{"formula": "MnFe2F8", "sg": "I-42m, No. 121", "xc": "r2SCAN+U and HSE06", "remark": "signs depend on the cell's orientation", "piezoelectric coefficient e14 [C/m2]": -0.40, "piezoelectric coefficient e36 [C/m2]": -3.39}
{"formula": "La3BeInS7", "sg": "P63, No. 173", "xc": "DFT-r2SCAN", "remark": "signs depend on the cell's orientation", "piezoelectric coefficient e14 [C/m2]": -0.08, "piezoelectric coefficient e15 [C/m2]": 0.18, "piezoelectric coefficient e31 [C/m2]": -0.03, "piezoelectric coefficient e33 [C/m2]": -1.34}
{"formula": "MgBeS2", "sg": "Cm", "xc": "DFT-r2SCAN", "remark": "signs depend on the cell's orientation", "piezoelectric coefficient e31 [C/m2]": -0.03, "piezoelectric coefficient e32 [C/m2]": -0.02, "piezoelectric coefficient e33 [C/m2]": 0.01, "piezoelectric coefficient e35 [C/m2]": -0.08}
{"formula": "indium phosphide", "experimental value": "piezoelectric coefficient e14 -0.04 C/m²", "xc": "r2SCAN+rVV10 and r2SCAN", "remark": "signs depend on the cell's orientation", "piezoelectric coefficient e14 [C/m2]": 0.04}
{"formula": "KHTeOF4", "sg": "P21", "xc": "DFT-r2SCAN", "remark": "signs depend on the cell's orientation", "piezoelectric coefficient e34 [C/m2]": -0.08, "piezoelectric coefficient e36 [C/m2]": 0.08}
{"formula": "AgHgPS4", "sg": "Pc, No. 7", "xc": "DFT-r2SCAN", "remark": "signs depend on the cell's orientation", "piezoelectric coefficient e31 [C/m2]": 0.00, "piezoelectric coefficient e32 [C/m2]": 0.16, "piezoelectric coefficient e33 [C/m2]": 0.03, "piezoelectric coefficient e35 [C/m2]": -0.21}
{"formula": "MgZn2MoN4", "sg": "I-42m, No. 121", "xc": "DFT-r2SCAN", "remark": "signs depend on the cell's orientation", "piezoelectric coefficient e14 [C/m2]": -0.24, "piezoelectric coefficient e36 [C/m2]": -0.57}
{"formula": "CoIn2GeO6", "sg": "R3, No. 146", "xc": "r2SCAN+U and HSE06", "remark": "signs depend on the cell's orientation", "piezoelectric coefficient e11 [C/m2]": -0.13, "piezoelectric coefficient e14 [C/m2]": 0.12, "piezoelectric coefficient e15 [C/m2]": -0.24, "piezoelectric coefficient e22 [C/m2]": 0.06, "piezoelectric coefficient e31 [C/m2]": -0.85, "piezoelectric coefficient e33 [C/m2]": -1.94}
{"formula": "Mg2MnTaO6", "sg": "P1", "xc": "r2SCAN+U and HSE06", "remark": "signs depend on the cell's orientation", "piezoelectric coefficient e21 [C/m2]": -0.21, "piezoelectric coefficient e22 [C/m2]": -0.16, "piezoelectric coefficient e23 [C/m2]": -0.20, "piezoelectric coefficient e24 [C/m2]": -0.60, "piezoelectric coefficient e25 [C/m2]": -0.21, "piezoelectric coefficient e26 [C/m2]": 0.10}
{"formula": "NaGe3P3", "sg": "Pmc21", "xc": "DFT-r2SCAN", "remark": "signs depend on the cell's orientation", "piezoelectric coefficient e15 [C/m2]": -0.13, "piezoelectric coefficient e24 [C/m2]": -0.11, "piezoelectric coefficient e31 [C/m2]": -0.18, "piezoelectric coefficient e32 [C/m2]": -0.11, "piezoelectric coefficient e33 [C/m2]": 0.35}
{"formula": "Ag2AlAsS4", "sg": "P1, No. 1", "xc": "DFT-r2SCAN", "remark": "signs depend on the cell's orientation", "piezoelectric coefficient e31 [C/m2]": -0.20, "piezoelectric coefficient e32 [C/m2]": -0.10, "piezoelectric coefficient e33 [C/m2]": -0.28, "piezoelectric coefficient e34 [C/m2]": 0.06, "piezoelectric coefficient e35 [C/m2]": 0.17, "piezoelectric coefficient e36 [C/m2]": -0.04}
{"formula": "Ba2NbF8", "sg": "Cm", "xc": "r2SCAN and HSE06", "remark": "signs depend on the cell's orientation", "piezoelectric coefficient e11 [C/m2]": 0.08, "piezoelectric coefficient e12 [C/m2]": 0.16, "piezoelectric coefficient e13 [C/m2]": 0.34, "piezoelectric coefficient e15 [C/m2]": -0.03, "piezoelectric coefficient e24 [C/m2]": -0.05, "piezoelectric coefficient e26 [C/m2]": 0.16}
{"formula": "NaY3SiS7", "sg": "P63, No. 173", "xc": "DFT-r2SCAN", "remark": "signs depend on the cell's orientation", "piezoelectric coefficient e14 [C/m2]": -0.12, "piezoelectric coefficient e15 [C/m2]": -0.23, "piezoelectric coefficient e31 [C/m2]": -0.27, "piezoelectric coefficient e33 [C/m2]": 1.98}
{"formula": "Ag2CdSiSe4", "sg": "I-42m", "xc": "r2SCAN+rVV10 and r2SCAN", "remark": "signs depend on the cell's orientation", "piezoelectric coefficient e14 [C/m2]": -0.22, "piezoelectric coefficient e36 [C/m2]": -0.21}
{"formula": "luzonite-type InGa3P4", "xc": "DFT-r2SCAN", "remark": "signs depend on the cell's orientation", "piezoelectric coefficient e14 [C/m2]": -0.11}
{"formula": "Ti3O3N2", "sg": "Cm, No. 8", "xc": "DFT-r2SCAN", "remark": "signs depend on the cell's orientation", "piezoelectric coefficient e11 [C/m2]": 0.29, "piezoelectric coefficient e12 [C/m2]": 0.64, "piezoelectric coefficient e13 [C/m2]": 0.22, "piezoelectric coefficient e15 [C/m2]": 0.01, "piezoelectric coefficient e24 [C/m2]": 0.14, "piezoelectric coefficient e26 [C/m2]": 0.23}
{"formula": "K6MnTe4", "sg": "P63mc, No. 186", "xc": "r2SCAN+rVV10 and HSE06", "remark": "signs depend on the cell's orientation", "piezoelectric coefficient e15 [C/m2]": 0.02, "piezoelectric coefficient e31 [C/m2]": 0.13, "piezoelectric coefficient e33 [C/m2]": -0.40}
{"formula": "Sr2B2S5", "sg": "P1", "xc": "r2SCAN+rVV10 and r2SCAN", "remark": "signs depend on the cell's orientation", "piezoelectric coefficient e11 [C/m2]": 0.12, "piezoelectric coefficient e12 [C/m2]": 0.05, "piezoelectric coefficient e13 [C/m2]": 0.14, "piezoelectric coefficient e14 [C/m2]": -0.02, "piezoelectric coefficient e15 [C/m2]": 0.01, "piezoelectric coefficient e16 [C/m2]": 0.07}
{"formula": "rubidium zinc phosphate", "sg": "P21, No. 4", "xc": "DFT-r2SCAN", "remark": "signs depend on the cell's orientation", "piezoelectric coefficient e34 [C/m2]": -0.08, "piezoelectric coefficient e36 [C/m2]": 0.00}
{"formula": "Ag2GeTe2Se", "sg": "Cmc21, No. 36", "xc": "r2SCAN+rVV10 and r2SCAN", "remark": "signs depend on the cell's orientation", "piezoelectric coefficient e15 [C/m2]": -0.06, "piezoelectric coefficient e24 [C/m2]": 0.05, "piezoelectric coefficient e31 [C/m2]": -0.01, "piezoelectric coefficient e32 [C/m2]": -0.21, "piezoelectric coefficient e33 [C/m2]": -0.26}
{"formula": "Nb2Co2GaSb", "sg": "I-42d", "xc": "DFT-r2SCAN", "remark": "signs depend on the cell's orientation", "piezoelectric coefficient e14 [C/m2]": 1.00, "piezoelectric coefficient e36 [C/m2]": 1.03}
{"formula": "BeSnAsP", "sg": "Cc, No. 9", "xc": "DFT-r2SCAN", "remark": "signs depend on the cell's orientation", "piezoelectric coefficient e11 [C/m2]": -0.05, "piezoelectric coefficient e12 [C/m2]": -0.05, "piezoelectric coefficient e13 [C/m2]": -0.05, "piezoelectric coefficient e15 [C/m2]": -0.07, "piezoelectric coefficient e24 [C/m2]": 0.06, "piezoelectric coefficient e26 [C/m2]": 0.01}
{"formula": "Tm3Au3Sb4", "sg": "I-43d, No. 220", "xc": "DFT-r2SCAN", "remark": "signs depend on the cell's orientation", "piezoelectric coefficient e14 [C/m2]": -1.05}
{"formula": "AsSe2", "sg": "C2, No. 5", "xc": "r2SCAN+rVV10 and r2SCAN", "remark": "signs depend on the cell's orientation", "piezoelectric coefficient e34 [C/m2]": -0.07, "piezoelectric coefficient e36 [C/m2]": 0.04}
{"formula": "YTiSi2O7", "sg": "C2, No. 5", "xc": "r2SCAN+U and HSE06", "remark": "signs depend on the cell's orientation", "piezoelectric coefficient e14 [C/m2]": 0.35, "piezoelectric coefficient e16 [C/m2]": 0.22, "piezoelectric coefficient e21 [C/m2]": -0.34, "piezoelectric coefficient e22 [C/m2]": -0.34, "piezoelectric coefficient e23 [C/m2]": -0.38, "piezoelectric coefficient e25 [C/m2]": 0.30}
{"formula": "pabstite (BaSnSi3O9)", "xc": "DFT-r2SCAN", "remark": "signs depend on the cell's orientation", "piezoelectric coefficient e22 [C/m2]": 0.17}
{"formula": "CrTiO3", "sg": "P1, No. 1", "xc": "r2SCAN+U and HSE06", "remark": "signs depend on the cell's orientation", "piezoelectric coefficient e11 [C/m2]": -0.66, "piezoelectric coefficient e12 [C/m2]": -0.41, "piezoelectric coefficient e13 [C/m2]": 0.08, "piezoelectric coefficient e14 [C/m2]": -0.64, "piezoelectric coefficient e15 [C/m2]": 0.05, "piezoelectric coefficient e16 [C/m2]": -0.06}
{"formula": "Ca4ZnO5", "sg": "I4, No. 79", "xc": "DFT-r2SCAN", "remark": "signs depend on the cell's orientation", "piezoelectric coefficient e14 [C/m2]": 0.05, "piezoelectric coefficient e15 [C/m2]": -0.12, "piezoelectric coefficient e31 [C/m2]": -0.03, "piezoelectric coefficient e33 [C/m2]": -1.26}
{"formula": "CaAsP", "sg": "C2, No. 5", "xc": "DFT-r2SCAN", "remark": "signs depend on the cell's orientation", "piezoelectric coefficient e34 [C/m2]": -0.01, "piezoelectric coefficient e36 [C/m2]": -0.16}
{"formula": "majindeite (Mg2Mo3O8)", "xc": "r2SCAN+U", "remark": "signs depend on the cell's orientation", "piezoelectric coefficient e15 [C/m2]": 0.39, "piezoelectric coefficient e31 [C/m2]": 0.17, "piezoelectric coefficient e33 [C/m2]": -0.01}
{"formula": "aluminum thiophosphate", "sg": "P-42c, No. 112", "xc": "r2SCAN+rVV10 and r2SCAN", "remark": "signs depend on the cell's orientation", "piezoelectric coefficient e14 [C/m2]": 0.00, "piezoelectric coefficient e36 [C/m2]": -0.03}
{"formula": "monoclinic bismuth titanate", "xc": "DFT-r2SCAN", "remark": "signs depend on the cell's orientation", "piezoelectric coefficient e11 [C/m2]": -0.89, "piezoelectric coefficient e12 [C/m2]": 1.19, "piezoelectric coefficient e13 [C/m2]": 1.09, "piezoelectric coefficient e15 [C/m2]": -0.16, "piezoelectric coefficient e24 [C/m2]": -4.95, "piezoelectric coefficient e26 [C/m2]": 0.54}